First-principles data

HSE06 ΔSCF on r²SCAN geometries gives P on Hf's site in monoclinic HfO2 (P21/c) (charge +1, atom: O with 1 P at 1.54 Å and 2 Hf at 2.59 to 2.71 Å, 1.5 Å from the defect) (remark: such values missed their lab check) an O 1s core-level shift relative to the same site in the perfect crystal of 1.26 eV and an O 1s BE shift referenced to the mean over O sites in the pristine host of 1.52 eV.

r²SCAN ΔSCF predicts that a random atom in InGaZnO4 in a low-density amorphous state at 5.24 g/cm³ (defect-free) (remark: not checked against measurements; a learned potential made the glass) has a site-averaged O 1s CLS (64 sites, site BE minus mean O BE in the defect-free film) of 0.03 eV, an O 1s core-level binding energy shift relative to the O average in the defect-free film (minimum over 64 sites) of -0.76 eV, an O 1s core-level binding energy shift relative to the O average in the defect-free film (maximum over 64 sites) of 0.83 eV, an O 1s ΔBE spread (1σ over 64 sites) of 0.41 eV, a chemical shift of the O 1s binding energy with respect to its average in the defect-free film, averaged over the 6 O atoms bound to 2 Ga and 1 Zn of 0.20 eV and an O 1s XPS binding-energy shift from the element's average in the defect-free film (mean over the 3 sites 3-fold coordinated by Ga) of 0.58 eV.

HSE06 ΔSCF on r²SCAN geometries predicts that an O atom (neighbours Ga at 1.86 Å (which has 5 O), Ga at 1.90 Å (5 O), Zn at 2.00 Å (5 O)) in amorphous Ga-Zn oxide (Ga:Zn = 2:1) (defect-free, quenched sample 1) (remark: not checked against measurements; a learned potential made the glass) has an oxygen 1s core-level binding energy minus its mean value in the film without defects of -0.79 eV.

HSE06 ΔSCF on r²SCAN geometries gives Cd on Al's site in alpha-Al2O3 (R-3c) (charge -1, atom: O with 3 Al at 1.81 to 1.93 Å and 1 Cd at 2.32 Å, 2.3 Å from the defect) (remark: such values missed their lab check) a binding-energy shift of the O 1s photoemission peak from its position in the defect-free material of -1.05 eV.

HSE06 ΔSCF on r²SCAN geometries predicts that an O atom (neighbours Zn at 1.95 Å (which has 4 O), Zn at 1.96 Å (4 O), Zn at 1.98 Å (4 O), In at 2.30 Å (5 O)) in amorphous oxide with a metal composition of In:Ga:Zn = 5:1:6 (defect-free, quenched sample 4) (remark: not checked against measurements; a learned potential made the glass) has an oxygen 1s core-level binding energy minus its mean value in the film without defects of 0.29 eV.

r²SCAN ΔSCF gives Te on O's site in bixbyite In2O3 (Ia-3) (charge 0, atom: O with 4 In at 2.07 to 2.25 Å, 4.4 Å from the defect) (remark: such values missed their lab check) a binding-energy shift of the O 1s photoemission peak from its position in the defect-free material of 0.40 eV, an initial-state contribution to the O 1s core-level shift relative to the perfect crystal of 0.35 eV and a final-state relaxation contribution to the O 1s BE shift from the perfect-lattice value of 0.05 eV.

HSE06 ΔSCF gives an O atom (bonded to 1 Si at 1.65 Å, 1 Zr at 2.25 Å and 1 Hf at 2.35 Å; 0.9 Å into the amorphous Hf0.5Zr0.5O2 from the interface) in a stack of amorphous Hf0.5Zr0.5O2/amorphous SiO2 heterostructure (remark: atoms' shifts narrowly missed their lab check; one small model of the interface) an O 1s core-level shift with respect to the mean binding energy in the a-Hf0.5Zr0.5O2 interior of 0.91 eV.

r²SCAN ΔSCF on HSE06 geometries predicts that an O atom (bonded to 3 Al at 1.84 to 1.90 Å; 3.0 Å from the defect's centre; 5.3 Å into the amorphous Al2O3 from the interface at the Ga face (0001) of Al0.25Ga0.75N) at an O vacancy (charge 0; 4.8 Å into the amorphous Al2O3 from the interface at the Ga face (0001) of Al0.25Ga0.75N) in a stack of Al2O3/Al0.25Ga0.75N(0001) (remark: atoms' shifts narrowly missed their lab check; one small model of the interface; the glass has partly ordered; atoms move off their sites) has an O 1s BE shift (reference: mean peak position inside the amorphous Al2O3, defect absent) of 0.03 eV.

HSE06 ΔSCF on r²SCAN+rVV10 geometries predicts that an O atom (in a molecule with no bond to the surface; bonded to C; accepting an H bond from O) of intact adsorbed acetic acid on OH/H-terminated Si(100)-(2×1) (one of each per dimer, all OH on the same side of the dimer row) (coverage 0.85 per nm²) (remark: not checked against measurements; at best metastable, as a reacted form is lower) has an O 1s core-level shift (CLS) from the line of O bound to C in gas-phase AcOH of -1.57 eV.

r²SCAN ΔSCF on r²SCAN+rVV10 geometries predicts that an O atom (in C9H17HfN2O3; bonded to O and C; accepting an H bond from O) of the adsorbed product of the step O-Hf(C5H5)(NMe2)2* + O3 → O-Hf(C5H5)(NMe2)(NMeCH2-OOOH)* (earlier: HfCp(NMe2)3 binds at O-H and loses NMe2 as HNMe2) on α-cristobalite SiO2(101) with 4.9 single silanols per nm² (coverage 0.61 per nm²) (remark: not checked against measurements; the product may have lower forms; less sure, as electrons probably drifted into a level that the hole pulls down) has an O 1s binding energy shift relative to O bonded to O in gas-phase O3 of -2.56 eV and a final-state term of the O 1s CLS (ref. O bound to O in gas-phase O3) of -1.94 eV.

r²SCAN ΔSCF on r²SCAN+rVV10 geometries predicts that an O atom (bonded to C, and to In of the surface) of intact adsorbed acetic acid on clean InP(110) (coverage 0.68 per nm²) (remark: not checked against measurements; less sure, as electrons probably drifted into a level that the hole pulls down) has an O 1s core-level shift (CLS) from the line of O bound to C in gas-phase AcOH of -0.59 eV and a final-state contribution to the O 1s core-level shift relative to O bonded to C in gas-phase AcOH of -2.20 eV.

HSE06 ΔSCF on r²SCAN geometries gives an O atom (neighbours Ga at 1.92 Å (which has 5 O), In at 2.15 Å (4 O), In at 2.16 Å (6 O), In at 2.31 Å (6 O); 2.29 Å from the defect) at an O vacancy holding one H (charge +1; as H on metal; the missing O was bonded to 3 In; nearest metals In at 1.9 Å, In at 2.2 Å, In at 2.8 Å, In at 3.3 Å and In at 3.6 Å) in amorphous oxide with a metal composition of In:Ga:Zn = 10:1:1 (remark: not checked against measurements; a learned potential made the glass; without the cell's charged background, about 0.2 eV higher per unit of positive charge) an oxygen 1s core-level binding energy minus its mean value in the film without defects of 0.33 eV.